compound; space group; case; functional; remark; isotropic hyperfine interaction with the ²⁹Si nucleus [MHz]; ²⁹Si dipolar hyperfine coupling T (A∥ = a_iso + 2T) [MHz]
4H-SiC; P63mc; Sc on Si's site next to interstitial F, 4H polytype, charge +1, spin 1/2, on the quasi-cubic site of Si, about Cs symmetry, nucleus: Si with 4 C at 1.87 to 1.89 Å, 1.87 Å from the atom with the most spin, mean of 2 alike; DD-PBE0 on HSE06 geometries; the isotropic part lacks core polarization; 23.1; -0.47
diamond cubic Si; -; substitutional Te impurity adjacent to a substitutional S impurity (Te_Si–S_Si), charge +1, spin 1/2, about Cs symmetry, nucleus: Si with 4 Si at 2.35 to 2.36 Å, 3.87 Å from the atom with the most spin; r²SCAN on HSE06 geometries; "probably depends on the cell's size; sensitive to the k-mesh; the isotropic part lacks core polarization"; -17.4; -0.72